First-principles data

When the reaction O-H* + Ru(EtCp)2 → O-Ru(EtCp)* + EtCpH (Ru(EtCp)2 = bis(ethylcyclopentadienyl)ruthenium) at a full inhibitor layer of acetylacetone (enol) (bound by Hacac + OH* → C5H7O2* + H2O; 3.0 per nm²) on monoclinic ZrO2(-111), hydroxylated (4.5 bridging OH per nm²) (cell footprint 1.33 nm², gas pressure set to 10 Pa) is calculated with transition-state theory on HSE06-D3(BJ)//r2SCAN+rVV10 (remark: not checked against measurements; from a constrained structure, not a true saddle; the final products' energy is unknown; with estimated vibrations), the log10 of the site-normalised net rate (s⁻¹) at 150 °C, parallel reactions not considered is -62.1, the log10 of the site-normalised net rate (s⁻¹) at 250 °C, parallel reactions not considered is -50.6 and the log10 of the site-normalised net rate (s⁻¹) at 350 °C, parallel reactions not considered is -42.7. We ran r2SCAN ΔSCF on an O atom (bonded to 1 Al at 1.72 Å and 1 Ru at 1.95 Å with an angle of 116°; 1.9 Å into the amorphous Al2O3 from the electrode's outer plane) in a stack of amorphous Al2O3 between Ru(0001) electrodes (remark: atoms' shifts narrowly missed their lab check; one small model of the interface; the stack has a lower, rebuilt form; the oxide's binding energies are probably too high) and found that its oxygen 1s photoelectron binding energy Eb below the Fermi level, calibrated to one experimental reference line is 529.17 eV. When a C-on-Al substitution (C_Al) in zinc-blende AlAs (space group F-43m, no. 216) (charge -1, defect conc. 1E20 cm-3, w/o free-carrier scattering) is calculated with r2SCAN + T-matrix and Boltzmann transport (remark: this method missed its lab check on dopants that give free carriers; the defect's scattering is probably a little low), the lattice thermal conductivity κL at 300 K including only the force-constant perturbation of the defect is 40.8 W m-1 K-1. We ran harmonic transition-state theory on rev-vdW-DF2 on the reaction CH3CH(CH2)CH3* → CH3C(CH2)CH3* + H* on Al-terminated γ-TiAl(110) (remark: this method missed its lab check on barriers) and found that its log₁₀ of the forward rate constant kf (s⁻¹) at 200 °C is 4.7, its log₁₀ of the forward rate constant kf (s⁻¹) at 300 °C is 6.1, its log₁₀ of the forward rate constant kf (s⁻¹) at 400 °C is 7.1 and its log10 of the backward rate constant in site⁻¹ s⁻¹ at 300 °C and unit coverages is 3.1. We ran r2SCAN with semicore states on an O atom (bonded to 1 In, 1 Ga and 2 Zn at 1.97 to 2.24 Å) in a-InGaZnO (In:Ga:Zn = 3:1:2) (quenched, defect-free, sample ID 5) (remark: such values missed their lab check; a learned potential made the glass) and found that its ¹⁷O C_Q is 2.87 MHz. We ran r2SCAN+rVV10 on a C atom (in C12H15Ru; bonded to 2 H and 2 C; one of 2 alike) of reacted (benzene)(1,3-cyclohexadiene)ruthenium (turned into C12H15Ru (with H from the slab, on Si)) on H-terminated Si0.5Ge0.5(100)-(2×1) (one H per dimer atom) (coverage = 0.82/nm2) (remark: one random arrangement of the alloy; other products may be lower) and found that its minimum bond distance r_min(C–H) is 1.09 Å, its largest bond length d(C–H) is 1.10 Å, its minimum C–C bond length is 1.51 Å, its length of the longest carbon–carbon bond is 1.54 Å and its height above the topmost non-hydrogen atom of the adsorbate-free surface is 3.4 Å. We ran PBE0-D3(BJ) on gaseous ZnMeEt and found that its shortest Zn-C bond length (center to ligand) is 1.928 Å, its longest Zn–C coordination distance at the Zn center is 1.939 Å, its central Zn atomic charge from intrinsic atomic orbitals is 1.16 e and its q(Zn) of the central atom from Bader analysis is 0.81 e. When an O atom (bonded to 2 In, 1 Ga and 1 Zn at 2.02 to 2.20 Å) in a-InGaZnO (In:Ga:Zn = 2:2:1) (quenched, defect-free, sample ID 7) is calculated with DFT-r2SCAN (remark: such values missed their lab check; a learned potential made the glass), the ¹⁷O C_Q is 2.89 MHz and the asymmetry parameter of the nuclear quadrupole interaction is 0.84. When a Bi-on-Hf substitution (Bi_Hf) in monoclinic HfO2 (net magnetization 0 μB (q = +1), 1 μB (q = 0)) is calculated with DD-r2SCAN (remark: one charge is never the lowest (negative U); the host also self-traps holes; such values missed their lab check), the spectral width of the emission at T = 0 K (h⁺ capture, initial q = 0) is 0.58 eV. We ran B2GP-PLYP-D3(BJ)//ωB97X-D3(BJ) on gaseous Ir(EtCp)(C2H4)2 (name: (ethylcyclopentadienyl)bis(ethylene)iridium) (remark: not checked against measurements) and found that its ionization energy without geometry relaxation is 7.38 eV and its adiabatic ionisation energy is 6.90 eV. When a Zn atom (with a share of the trapped electrons; neighbours O at 1.95, 1.99 and 2.17 Å; nearest metal Zn at 2.49 Å; 1.84 Å from the defect) at an O vacancy (charge 0; the missing O was bonded to 4 Zn; nearest metals Zn at 1.5 Å, Zn at 1.5 Å, Zn at 1.8 Å, Ga at 2.9 Å and Zn at 3.0 Å) in Ga-Zn-O in the amorphous phase (Ga:Zn at. ratio 1:2) is calculated with DFT-r2SCAN (remark: a learned potential made the glass), the sphere-projected s population difference for the same atom (defective minus defect-free) is 0.05. We ran DFT-r2SCAN on an In atom (neighbours O at 2.09, 2.14, 2.15, 2.18 and 2.31 Å; nearest metal Ga at 3.06 Å; 2.05 Å from the defect) at an O vacancy (charge +1; the missing O was bonded to 2 In and 1 Zn; nearest metals In at 2.0 Å, In at 2.1 Å, Zn at 2.1 Å, Ga at 2.9 Å and Zn at 3.4 Å) in amorphous phase of InGaZnO4 (3 K/ps quench) (remark: not checked against measurements; a learned potential made the glass; this method's Ga and In couplings were 30 to 70% too small in two measured radicals; the isotropic part lacks core polarization; this form is never the stable one in HSE06) and found that its isotropic hyperfine constant A_iso of ¹¹⁵In is 937 MHz, its smallest-magnitude eigenvalue of the In-115 hyperfine matrix is 905 MHz, its intermediate-magnitude principal value of the ¹¹⁵In hyperfine tensor is 911 MHz and its largest-magnitude principal value of the ¹¹⁵In hyperfine tensor is 994 MHz. We ran DFT-PBEsol on C at the coincidence interface of Mo(110) with N-terminated WC-type TaN(0001) (one solute atom per 1.05 nm², matched at 15:14 surface cells, rotated by 0.4°, TaN strained by 1.4% and -0.7%) (remark: the same calculation in r2SCAN missed its lab check; an idealized interface, with no sites tried inside the TaN; the fracture surfaces are metastable) and found that its ΔW_sep per solute atom (Rice-Wang), solute on the Mo fracture surface, negative for embrittlement is 0.09 eV. We ran r2SCAN (VASP) on Si on Sb's site at the antiphase boundary on (110) in GaSb (gallium antimonide) (space group F-43m, no. 216) (net charge -1 e) and found that its Q_Bader(Si), site nearest the fault plane is -0.1 e, its closest silicon–gallium contact at the position nearest the plane of the fault is 2.436 Å, its off-site shift Δr(Si) at the site closest to the fault is 0.03 Å, its Bader charge on Si in the bulk-like region far from the fault is -0.1 e, its shortest Si–Ga bond length far from the fault is 2.429 Å and its distance of the Si atom from its ideal site in the bulk-like region far from the fault is 0.01 Å. We ran DFT-r2SCAN on a Ge-on-Si substitution complexed with a C-on-Si substitution (Ge_Si–C_Si) in beta-Si3N4 (charge 0, Cs symmetry, local vibrational mode: the 4th highest of 4, in a phonon gap) (remark: its lab check passed, but had no case like this; may lie within the host's longitudinal optical band) and found that its harmonic vibrational frequency is 767 cm⁻¹ and its harmonic LVM frequency (defect carbon as ¹³C instead of ¹²C) is 759 cm⁻¹. When a C atom (in C3H5O2; bonded to 2 O and C) of reacted EtCOOH (split into C3H5O2 (on Al) and H (on O)) on bare α-Al2O3(0001) (coverage 0.73 per nm²) is calculated with r2SCAN on r2SCAN+rVV10 geometries (remark: other products may be lower; less sure, as electrons probably drifted into a level that the hole pulls down), the QTAIM charge of C in the presence of the core hole, including the hole's charge is 0.49 e and the extra electrons in the adsorbate's Bader volumes with the core hole relative to the ground state (overestimate of charge transfer) is 0.21.